DFT results

We ran DFT (LDA) on orthorhombic TiSiO4 (#65) (+3% biaxial strain in the (001) plane, other dimensions held) and found that its strain-induced change in total energy is 25.60 meV/atom and its average in-plane stress (tensile positive) is 14.54 GPa.
We ran SevenNet-l3i5 (machine-learned potential) on orthorhombic tantalum oxide Ta2O5 (#25) (-0.8% biaxial strain in the (001) plane) (remark: doubtful) and found that its strain-induced change in total energy is 1.890 meV/atom and its average in-plane stress (tensile positive) is -2.645 GPa.
We ran PET-OMat-S (machine-learned potential) on monoclinic hafnium zirconium selenide HfZrSe4 (#7) (-1% biaxial strain in the (010) plane) and found that its strain-induced change in total energy is 1.921 meV/atom and its average in-plane stress (tensile positive) is -1.325 GPa.
We ran DFT-PBEsol on monoclinic In2Ga2NAs3 (#6) (+0.5% biaxial strain in the (100) plane) and found that its strain-induced change in total energy is 0.445 meV/atom and its average in-plane stress (tensile positive) is 0.708 GPa.
We ran DFT-PBE on Pb2AlNbO6 (P4/mmm) (+2% biaxial strain in the (100) plane) and found that its strain-induced change in total energy is 8.796 meV/atom and its average in-plane stress (tensile positive) is 5.701 GPa.
We ran PET-MAD-S 1.6+D3(BJ) (machine-learned potential) on Ga4TeSe3 (P-3m1) (+6.75% shear strain between [11-20] and [0001]) and found that its strain-induced change in total energy is 2.853 meV/atom and its shear component of the stress tensor is 0.472 GPa.
When rhombohedral Mo3C2P (#155) (+2% biaxial strain in the (0001) plane, other dimensions held) is calculated with PET-OMat-S (machine-learned potential), the strain-induced change in total energy is 16.60 meV/atom and the average in-plane stress (tensile positive) is 10.61 GPa.
When a sheet of manganese gallium sulfide MnGa2S4 (+0.75% biaxial strain in its plane) is calculated with PET-OMat-S (machine-learned potential), the strain-induced change in total energy is 0.746 meV/atom and the mean in-plane 2D stress (positive = tensile) is 0.919 N/m.